crystal & case & theory & remark & result \\
\hline
an O vacancy in amorphous In-Ga-Zn oxide (In:Ga:Zn = 1:4:1) & 174-atom sample no. 3 & r²SCAN & a learned potential made the glass; not checked against measurements & mean energy over all O sites, relative to the most stable form found (charge +2, each only locally relaxed) 1.73 eV; standard deviation of the energy over all O sites (charge +2, each only locally relaxed) 0.76 eV \\
H_i in a-In-Zn-O (In:Zn = 1:3) & 153-atom sample no. 5 & r²SCAN & a learned potential made the glass; not checked against measurements & mean energy over all O sites, relative to the most stable form found (charge +1) 0.92 eV; standard deviation of the energy over all O sites (charge +1) 0.32 eV \\
H_i in amorphous InGaZnO$_{4}$ with a low mass density of 4.75 g/cm³ & 168-atom sample no. 6 & r²SCAN & a learned potential made the glass; not checked against measurements & mean energy over all O sites, relative to the most stable form found (charge +1) 0.95 eV; standard deviation of the energy over all O sites (charge +1) 0.42 eV \\
vacant O site in amorphous In–Ga–Zn oxide (In:Ga:Zn = 2:1:2) & 161-atom sample no. 3 & r²SCAN & a learned potential made the glass; not checked against measurements & mean energy over all O sites, relative to the most stable form found (charge +2, each only locally relaxed) 1.30 eV; standard deviation of the energy over all O sites (charge +2, each only locally relaxed) 0.64 eV \\
interstitial H in amorphous In-Ga-Zn oxide (In:Ga:Zn = 5:1:6) & 162-atom sample no. 1 & r²SCAN & a learned potential made the glass; not checked against measurements & mean energy over all O sites, relative to the most stable form found (charge +1) 0.78 eV; standard deviation of the energy over all O sites (charge +1) 0.39 eV \\
interstitial H in amorphous Ga-Zn oxide (Ga:Zn = 1:2) & 156-atom sample no. 1 & r²SCAN & a learned potential made the glass; not checked against measurements & mean energy over all O sites, relative to the most stable form found (charge +1) 0.66 eV; standard deviation of the energy over all O sites (charge +1) 0.37 eV \\
an O vacancy in amorphous In-Ga-Zn oxide (In:Ga:Zn = 1:2:1) & 171-atom sample no. 5 & r²SCAN & a learned potential made the glass; not checked against measurements & mean energy over all O sites, relative to the most stable form found (charge +2, each only locally relaxed) 1.55 eV; standard deviation of the energy over all O sites (charge +2, each only locally relaxed) 0.67 eV \\
interstitial H in amorphous In-Zn oxide (In:Zn = 5:1) & 174-atom sample no. 6 & r²SCAN & a learned potential made the glass; not checked against measurements & mean energy over all O sites, relative to the most stable form found (charge +1) 0.92 eV; standard deviation of the energy over all O sites (charge +1) 0.34 eV \\
H at an interstitial site in amorphous In-Ga-Zn oxide (In:Ga:Zn = 10:1:1 at. ratio) & 177-atom sample no. 1 & r²SCAN & a learned potential made the glass; not checked against measurements & mean energy over all O sites, relative to the most stable form found (charge +1) 1.15 eV; standard deviation of the energy over all O sites (charge +1) 0.39 eV \\
an O vacancy in amorphous In-Ga-Zn oxide (In:Ga:Zn = 2:1:3) & 162-atom sample no. 5 & r²SCAN & a learned potential made the glass; not checked against measurements & mean energy over all O sites, relative to the most stable form found (charge +2, each only locally relaxed) 1.60 eV; standard deviation of the energy over all O sites (charge +2, each only locally relaxed) 0.63 eV \\
H at an interstitial site in amorphous In-Ga-Zn oxide (In:Ga:Zn = 1:3:2 at. ratio) & 168-atom sample no. 6 & r²SCAN & a learned potential made the glass; not checked against measurements & mean energy over all O sites, relative to the most stable form found (charge +1) 0.79 eV; standard deviation of the energy over all O sites (charge +1) 0.37 eV \\
H_i in a-In-Ga-O (In:Ga = 3:1) & 180-atom sample no. 3 & r²SCAN & a learned potential made the glass; not checked against measurements & mean energy over all O sites, relative to the most stable form found (charge +1) 0.86 eV; standard deviation of the energy over all O sites (charge +1) 0.40 eV \\